First-principles data

Crystal & Symmetry & System & Method & Remark & Result \\
\hline
monoclinic Hf$_{3}$Pt$_{4}$Si$_{4}$ & C2/m, No. 12 & Ge on the Si site (next to 3 Hf and 6 Pt), 1 out of 12 & DFT-PBEsol & - & substitutional energy 0.8 eV \\
monoclinic Mg$_{7}$CuSi$_{4}$ & Cm, No. 8 & intermediate pair configuration & DFT (LDA) & doubtful: it includes the strain energy of another functional's geometry & defect–defect interaction energy (negative if attractive) 0.738 eV \\
tetragonal VPt$_{2}$Pd & P4/mmm, No. 123 & - & HSE03 & - & DOS near E$_{F}$ (about ±0.4 eV) 0.577 states/eV per atom; degree of spin polarisation around E$_{F}$ 24.83 %; largest atomic spin magnetic moment 1.952 μB \\
monoclinic Zr$_{5}$Ni$_{2}$ & C2/c, No. 15 & (0 0 1)-oriented surface, 9.3 Å thick film & DFT-r2SCAN & - & mean nearest-neighbour distance 2.506 angstrom; geometric slab thickness excluding atomic radii 8.260 angstrom; minimum distance between any two atoms 2.421 angstrom \\
monoclinic Y$_{3}$Rh$_{8}$Ga & Cm, No. 8 & neutral Rh monovacancy (site 1 of 4), 36-atom host supercell & DFT-PBEsol & - & mean outward relaxation of the nearest neighbours around the defect -0.034 angstrom; maximum host-atom displacement Δr$_{max}$ 0.213 angstrom \\
Cd2GeSe4 & I-42m & - & DFT-PBEsol & - & bulk modulus K 29 GPa \\
LaCoBC & P4/nmm & (001) surface, 7.7 Å film & DFT-PBEsol & - & surface formation energy 0.8 J m⁻² \\
orthorhombic Ni$_{3}$PtTiSi$_{3}$ & Cmm2, No. 35 & - & DFT-HSE06 & doubtful: it includes the strain energy of another functional's geometry & formation enthalpy -0.5 eV/atom \\
NaFe2BiO6 & R3 & neutral Na vacancy, 40-atom cell & r²SCAN+rVV10 & - & total magnetic moment per cell 31 μB; largest atomic spin magnetic moment 3.396 μB \\
tetragonal Rb$_{2}$AgAuH$_{6}$ & I4/mmm, No. 139 & (1 0 0)-oriented surface, 8.7 Å thick film & HISS & - & electron affinity χ 1.8 eV \\
monoclinic Cu$_{4}$Zn$_{2}$SnGeSe$_{8}$ & C2, No. 5 & - & MACE-MPA-0 (machine-learned potential) & - & mean atomic volume 23 Å3/atom \\
monoclinic Fe$_{2}$Co$_{3}$Sb$_{4}$ & Cm, No. 8 & - & SOGGA & doubtful: it includes the strain energy of another functional's geometry & excess enthalpy over a mechanical mixture of I4/m Fe$_{5}$Sb$_{4}$ and I4/m Co$_{5}$Sb$_{4}$ -35.44 meV per atom \\
tetragonal MnPd$_{5}$Ga & P4/mmm, No. 123 & Ni on the Pd site (12-fold site), 1 out of 20 & DFT-r2SCAN & - & DOS near E$_{F}$ (about ±0.4 eV) 0.588 states/eV per atom; degree of spin polarisation around E$_{F}$ -22.50 %; total magnetic moment per cell 18.4 μB; largest atomic spin magnetic moment 4.072 μB \\
tetragonal CaScSb & I4/mmm, No. 139 & (1 0 0)-oriented surface, 6.7 Å thick film & MACE-MPA-0 (machine-learned potential) & - & surface formation energy 0.8 J m⁻² \\
orthorhombic Cd$_{3}$Zn$_{2}$SeTe$_{4}$ & F222, No. 22 & P on the Te site (next to 2 Cd and 2 Zn), 1 out of 12 & DFT-HSE06 & - & computed largest E$_{g}$ near the Fermi energy 1.513 eV; computed electronic gap between occupied and empty levels 0.000 eV \\
tetragonal Sc$_{2}$RuBi & P4/mmm, No. 123 & (1 1 0)-oriented surface, 9.2 Å thick film & DFT-PBEsol & - & workfunction 4.1 eV \\